First-principles data

Task: estimate the DFT-r2SCAN result for a neutral Ba-on-Ir antisite in BaIr2Ga9 [P6/mmm] (24-atom cell) (remark: doubtful: the result may have an error that comes from the set-up or the analysis).
Answer: mean outward shift of the defect site's first shell of neighbours 0.137 Å

Task: estimate the DFT-r2SCAN result for a neutral V_{Nb} center (site 5 of 6) in niobium selenide (Nb₃Se₅) [P1] (supercell of 48 atoms).
Answer: mean outward shift of the defect site's first shell of neighbours 0.005 Å and largest shift of a host atom 0.167 Å

Task: estimate the DFT-r2SCAN result for a neutral Y_{In} center in intermetallic YNi₄In [F4̄3m] (supercell of 24 atoms).
Answer: mean outward shift of the defect site's first shell of neighbours 0.020 Å and largest shift of a host atom 0.065 Å

Task: estimate the DFT-r2SCAN result for a neutral Pd vacancy (site 2 of 4) in Ca2ZrPd9 [P4/mmm] (24-atom cell).
Answer: mean outward shift of the defect site's first shell of neighbours -0.023 Å and largest shift of a host atom 0.165 Å

Task: estimate the DFT-PBEsol result for a neutral V_{Co} center in rubidium cobalt hydride (Rb₃CoH₆) [Fm3̄m] (supercell of 40 atoms).
Answer: mean outward shift of the defect site's first shell of neighbours -0.452 Å and largest shift of a host atom 1.691 Å

Task: estimate the DFT-r2SCAN result for a neutral Ga vacancy in B2 RhGa [Pm-3m] (32-atom cell).
Answer: mean outward shift of the defect site's first shell of neighbours 0.048 Å and largest shift of a host atom 0.098 Å

Task: estimate the DFT-r2SCAN result for a neutral Ti_{W} center (site 1 of 2) in titanium tungsten nitride (TiWN₂) [P3m1] (supercell of 32 atoms).
Answer: mean outward shift of the defect site's first shell of neighbours 0.007 Å and largest shift of a host atom 0.066 Å

Task: estimate the DFT-r2SCAN result for a neutral V_{Ni} center in zirconium niobium nickel germanide (ZrNbNi₂Ge₄) [P4mm] (supercell of 32 atoms) (remark: doubtful: the result may have an error that comes from the set-up or the analysis).
Answer: mean outward shift of the defect site's first shell of neighbours -0.041 Å

Q: What does DFT-r2SCAN give for a neutral As vacancy (site 1 of 5) in Ga6Al2P3As5 [Pm] (32-atom cell)?
A: The mean outward shift of the defect site's first shell of neighbours is -0.188 Å and the largest shift of a host atom is 0.757 Å.

Task: estimate the DFT-r2SCAN result for a neutral Be vacancy (10-fold site) in Be17Zr2 [R-3m] (38-atom cell).
Answer: mean outward shift of the defect site's first shell of neighbours -0.019 Å and largest shift of a host atom 0.054 Å

Task: estimate the DFT-r2SCAN result for a neutral Zn_{Sn} center in ordered Ba₀.₅Sr₀.₅ZnSn [P3̄m1] (supercell of 24 atoms).
Answer: mean outward shift of the defect site's first shell of neighbours -0.127 Å and largest shift of a host atom 0.127 Å

Task: estimate the r²SCAN+D3(BJ) result for a neutral V_{Pt} center (next to 3 S and 3 Se) in Pt2 S1 Se5 Sn1 [P3m1] (supercell of 36 atoms).
Answer: mean outward shift of the defect site's first shell of neighbours 0.065 Å and largest shift of a host atom 0.398 Å

Task: estimate the DFT-r2SCAN result for a neutral V_{Sc} center (4-fold site) in Ge1 O8 Sc4 [C2/m] (supercell of 26 atoms) (remark: doubtful).
Answer: mean outward shift of the defect site's first shell of neighbours 0.356 Å and largest shift of a host atom 1.140 Å

Task: estimate the DFT-r2SCAN result for a neutral Sn_{Pt} center in platinum tin sulfide (PtSnS) [Pca2₁] (supercell of 24 atoms).
Answer: mean outward shift of the defect site's first shell of neighbours 0.129 Å and largest shift of a host atom 0.178 Å

Task: estimate the r²SCAN+D3(BJ) result for a neutral Cl vacancy (site 1 of 3) in Ru2Cl5I [Amm2] (32-atom cell).
Answer: mean outward shift of the defect site's first shell of neighbours 0.044 Å and largest shift of a host atom 0.082 Å

Q: What does DFT-r2SCAN give for a neutral V_{Co} center in intermetallic TiCoAl [I4mm] (supercell of 27 atoms) (remark: doubtful: the result may have an error that comes from the set-up or the analysis)?
A: The mean outward shift of the defect site's first shell of neighbours is -0.019 Å.

Task: estimate the DFT-PBEsol result for a neutral V_{Ge} center in Ge1 Se3 Sn2 [P3m1] (supercell of 24 atoms).
Answer: mean outward shift of the defect site's first shell of neighbours 0.060 Å and largest shift of a host atom 0.127 Å

Task: estimate the DFT-r2SCAN result for a neutral V_{Te} center in Cd3 S1 Te2 [Imm2] (supercell of 30 atoms).
Answer: mean outward shift of the defect site's first shell of neighbours -0.142 Å and largest shift of a host atom 0.880 Å

Q: What does DFT-r2SCAN give for a neutral V_{O} center in strontium iron tantalum oxide (Sr₂FeTaO₆) [Fm3̄m] (supercell of 30 atoms) (remark: not the ground state)?
A: The mean outward shift of the defect site's first shell of neighbours is 0.025 Å and the largest shift of a host atom is 0.193 Å.

Task: estimate the DFT-r2SCAN result for a neutral V_{Cu} center (4-fold site) in copper bismuth oxide (Cu₇BiO₁₂) [Im3̄] (supercell of 40 atoms).
Answer: mean outward shift of the defect site's first shell of neighbours 0.137 Å and largest shift of a host atom 0.198 Å

Task: estimate the DFT-r2SCAN result for a neutral N_{C} center (site 1 of 2) in C1 N1 Ti2 [P1̄] (supercell of 24 atoms).
Answer: mean outward shift of the defect site's first shell of neighbours 0.009 Å and largest shift of a host atom 0.022 Å

Task: estimate the r²SCAN+D3(BJ) result for a neutral Te_{I} center in I1 Sc1 Te1 [P3m1] (supercell of 27 atoms).
Answer: mean outward shift of the defect site's first shell of neighbours -0.093 Å and largest shift of a host atom 0.094 Å

Task: estimate the DFT-r2SCAN result for a neutral Ga_{Zn} center in intermetallic Ca₆ZnGa [I4/mmm] (supercell of 32 atoms).
Answer: mean outward shift of the defect site's first shell of neighbours -0.003 Å and largest shift of a host atom 0.006 Å

Q: What does DFT-r2SCAN give for a neutral In_{Ga} center in ordered In₀.₇₅Ga₀.₂₅As [P4̄m2] (supercell of 32 atoms)?
A: The mean outward shift of the defect site's first shell of neighbours is 0.133 Å and the largest shift of a host atom is 0.134 Å.

Task: estimate the DFT-r2SCAN result for a neutral Cu_{Au} center (site 2 of 7) in gold copper germanide (Au₁₄CuGe) [Amm2] (supercell of 32 atoms).
Answer: mean outward shift of the defect site's first shell of neighbours -0.057 Å and largest shift of a host atom 0.090 Å

Q: What does DFT-r2SCAN give for a neutral Sb vacancy (site 7 of 7) in InGa5AlSb7 [Cm] (28-atom cell)?
A: The mean outward shift of the defect site's first shell of neighbours is -0.374 Å and the largest shift of a host atom is 0.962 Å.

Q: What does DFT-r2SCAN give for a neutral V_{Br} center (site 1 of 2) in sodium strontium indium bromide (NaSr₂InBr₆) [R3] (supercell of 30 atoms)?
A: The mean outward shift of the defect site's first shell of neighbours is -0.117 Å and the largest shift of a host atom is 0.665 Å.

Q: What does DFT-r2SCAN give for a neutral V_{Mo} center (site 2 of 4) in titanium molybdenum ruthenium nitride (Ti₃Mo₄RuN₈) [Cm] (supercell of 32 atoms)?
A: The mean outward shift of the defect site's first shell of neighbours is 0.079 Å and the largest shift of a host atom is 0.215 Å.

Q: What does DFT-r2SCAN give for a neutral V_{S} center (next to 6 Sr) in ordered Ba₀.₂₅Sr₀.₇₅S [P4/mmm] (supercell of 32 atoms)?
A: The mean outward shift of the defect site's first shell of neighbours is 0.013 Å and the largest shift of a host atom is 0.019 Å.

Task: estimate the DFT-PBEsol result for a neutral Mo_{P} center in molybdenum phosphide [P6₃/mmc] (+1% biaxial strain in the (0001) plane, 36-atom supercell).
Answer: mean outward shift of the defect site's first shell of neighbours 0.156 Å and largest shift of a host atom 0.314 Å

Task: estimate the DFT-r2SCAN result for a neutral V_{In} center (next to 3 As and 1 Sb) in Al5 As4 In2 Sb3 [Cm] (supercell of 42 atoms).
Answer: mean outward shift of the defect site's first shell of neighbours -0.672 Å and largest shift of a host atom 2.472 Å

Q: What does DFT-r2SCAN give for a neutral Si vacancy (site 4 of 9) in Ge7Si9 [Cm] (48-atom cell) (remark: doubtful: a label or description may not fit the structure that was computed)?
A: The mean outward shift of the defect site's first shell of neighbours is -0.561 Å and the largest shift of a host atom is 1.930 Å.